DFT results

Y2PtSnO6 (R-3) was studied in LDA, where its mean density of states in a window of roughly ±0.2 eV centred on EF equals 0.550 states/eV per atom.

Within PBE, ZrAlB4 (Pmmm) (+2% isotropic strain within the (001) plane) is found to have a mean density of states in a window of roughly ±0.2 eV centred on EF of 0.191 states/eV per atom, a strain energy of 10.37 meV atom⁻¹ and a mean in-plane stress σ∥ (positive = tensile) of 8.622 GPa.

RhCuAl4 (Cmmm) (at a pressure of 10 GPa) was studied in PBE, where its mean density of states in a window of roughly ±0.2 eV centred on EF equals 0.390 states/eV per atom.

Within PBE, Zr3Co3Ge2Si (P-6) (in the unit cell of Ti3Co3Ge2Si) is found to have a mean density of states in a window of roughly ±0.2 eV centred on EF of 0.628 states/eV per atom.

HgRuAs2 (R3m) was studied in PBE, where its mean density of states in a window of roughly ±0.2 eV centred on EF equals 0.818 states/eV per atom and its Fermi-surface average of vF equals 3.680 10⁵ m/s.

Ni4GeSi (P-6m2) was studied in PBEsol, where its mean density of states in a window of roughly ±0.2 eV centred on EF equals 0.588 states/eV per atom.

Within WC, VPtTe4 (P2/m) is found to have a mean density of states in a window of roughly ±0.2 eV centred on EF of 0.636 states/eV per atom, a spin polarization near EF of 48.31 % and a maximum local spin moment of 1.722 μ_B.

Within rev-vdW-DF2, ReSSe (P63mc) (at a pressure of 2 GPa) is found to have a mean density of states in a window of roughly ±0.2 eV centred on EF of 0.724 states/eV per atom.

WTiSi2 (P-6m2) was studied in PW91, where its mean density of states in a window of roughly ±0.2 eV centred on EF equals 0.470 states/eV per atom and its Fermi-surface average of vF equals 4.324 10⁵ m/s.

Within PBE, Co2PtPdNi4 (Pmmm) is found to have a mean density of states in a window of roughly ±0.2 eV centred on EF of 1.412 states/eV per atom, a spin polarization near EF of -76.61 % and a maximum local spin moment of 1.799 μ_B.

BaSrFeBiO6 (F-43m) (at a pressure of 6 GPa) was studied in PBEsol (remark: not the ground state; doubtful), where its mean density of states in a window of roughly ±0.2 eV centred on EF equals 0.203 states/eV per atom and its spin polarization near EF equals -82.35 %.

Within optB88-vdW, Ge3C (P63mc) is found to have a mean density of states in a window of roughly ±0.2 eV centred on EF of 0.179 states/eV per atom.

SiC (Pmm2) was studied in PBEsol, where its mean density of states in a window of roughly ±0.2 eV centred on EF equals 0.146 states/eV per atom.

Within LAK, NiAs-type MoN (P63/mmc) is found to have a mean density of states in a window of roughly ±0.2 eV centred on EF of 0.475 states/eV per atom and a Fermi-surface average of vF of 6.854 10⁵ m/s.

Sr2RuTaO6 (P4/mmm) was studied in PBE, where its mean density of states in a window of roughly ±0.2 eV centred on EF equals 0.259 states/eV per atom and its maximum local spin moment equals 0.805 μ_B.

CuAlO2 (P3m1) was studied in r2SCAN (remark: doubtful), where its mean density of states in a window of roughly ±0.2 eV centred on EF equals 0.192 states/eV per atom.